Calculated properties

With r2SCAN+rVV10, we obtain for an O dangling bond (backed by two Hf) near the interface of amorphous HfO2 on monolayer WS2 (1.4 Å into the amorphous HfO2 from interface 2) (remark: one site in one model; one charge is only metastable; the same calculation in HSE06 missed its lab check) a trap level Et(0/-1) measured from EV of the WS2 monolayer of -0.30 eV.